[r2SCAN+rVV10] Zr2Y3N4 [P-3m1]: plasma frequency = 3.15 eV, rms Fermi velocity = 5.21 ×10⁵ m/s, resistivity times mean free path = 26.6 ×10⁻¹⁶ Ω m², lowest plasma frequency = 1.76 eV, highest plasma frequency = 3.65 eV, resistivity times mean free path along best axis = 19.8 ×10⁻¹⁶ Ω m²
[r2SCAN] Zn9Pd2La [I4_1/amd]: plasma frequency = 3.01 eV, rms Fermi velocity = 3.44 ×10⁵ m/s, resistivity times mean free path = 20.9 ×10⁻¹⁶ Ω m², lowest plasma frequency = 2.81 eV, highest plasma frequency = 3.10 eV, resistivity times mean free path along best axis = 20.2 ×10⁻¹⁶ Ω m²
[r2SCAN] Ta3ZnCa4N8 [R-3m]: plasma frequency = 3.32 eV, rms Fermi velocity = 6.11 ×10⁵ m/s, resistivity times mean free path = 27.3 ×10⁻¹⁶ Ω m², lowest plasma frequency = 3.06 eV, highest plasma frequency = 3.44 eV, resistivity times mean free path along best axis = 25.9 ×10⁻¹⁶ Ω m²
[r2SCAN] Pd6MgCa5 [Immm]: plasma frequency = 4.57 eV, rms Fermi velocity = 6.92 ×10⁵ m/s, resistivity times mean free path = 17.4 ×10⁻¹⁶ Ω m², lowest plasma frequency = 4.45 eV, highest plasma frequency = 4.64 eV, resistivity times mean free path along best axis = 17.1 ×10⁻¹⁶ Ω m²
[r2SCAN] SrPd4AlSn2 [R-3m]: plasma frequency = 5.55 eV, rms Fermi velocity = 7.65 ×10⁵ m/s, resistivity times mean free path = 12.9 ×10⁻¹⁶ Ω m², lowest plasma frequency = 3.69 eV, highest plasma frequency = 6.27 eV, resistivity times mean free path along best axis = 10.6 ×10⁻¹⁶ Ω m²
[r2SCAN+rVV10] Y6Ge2PTe3 [C2/m]: plasma frequency = 2.95 eV, rms Fermi velocity = 6.61 ×10⁵ m/s, resistivity times mean free path = 38.1 ×10⁻¹⁶ Ω m², lowest plasma frequency = 2.56 eV, highest plasma frequency = 3.19 eV, resistivity times mean free path along best axis = 32.6 ×10⁻¹⁶ Ω m²
[r2SCAN] Ir4CaGe6 [I-42m]: plasma frequency = 3.07 eV, rms Fermi velocity = 6.54 ×10⁵ m/s, resistivity times mean free path = 35.7 ×10⁻¹⁶ Ω m², lowest plasma frequency = 1.30 eV, highest plasma frequency = 3.65 eV, resistivity times mean free path along best axis = 25.5 ×10⁻¹⁶ Ω m²
[r2SCAN] In8CuCa2 [P4/mmm]: plasma frequency = 5.95 eV, rms Fermi velocity = 9.00 ×10⁵ m/s, resistivity times mean free path = 13.3 ×10⁻¹⁶ Ω m², lowest plasma frequency = 5.08 eV, highest plasma frequency = 6.34 eV, resistivity times mean free path along best axis = 12.1 ×10⁻¹⁶ Ω m²
[r2SCAN] Ga2Au2Ni [P2_1/m]: plasma frequency = 5.31 eV, rms Fermi velocity = 7.09 ×10⁵ m/s, resistivity times mean free path = 13.0 ×10⁻¹⁶ Ω m², lowest plasma frequency = 4.13 eV, highest plasma frequency = 6.26 eV, resistivity times mean free path along best axis = 9.81 ×10⁻¹⁶ Ω m²
[r2SCAN] Ir3Ru2La2B4 [Fmmm]: plasma frequency = 3.13 eV, rms Fermi velocity = 3.05 ×10⁵ m/s, resistivity times mean free path = 18.0 ×10⁻¹⁶ Ω m², lowest plasma frequency = 2.68 eV, highest plasma frequency = 3.44 eV, resistivity times mean free path along best axis = 15.3 ×10⁻¹⁶ Ω m²
[r2SCAN] W3Nb3Ta2 [Immm]: plasma frequency = 6.68 eV, rms Fermi velocity = 6.05 ×10⁵ m/s, resistivity times mean free path = 7.21 ×10⁻¹⁶ Ω m², lowest plasma frequency = 5.97 eV, highest plasma frequency = 7.55 eV, resistivity times mean free path along best axis = 5.66 ×10⁻¹⁶ Ω m²
[r2SCAN] In4Mg4La5 [I4/m]: plasma frequency = 2.11 eV, rms Fermi velocity = 2.92 ×10⁵ m/s, resistivity times mean free path = 35.3 ×10⁻¹⁶ Ω m², lowest plasma frequency = 1.94 eV, highest plasma frequency = 2.42 eV, resistivity times mean free path along best axis = 27.6 ×10⁻¹⁶ Ω m²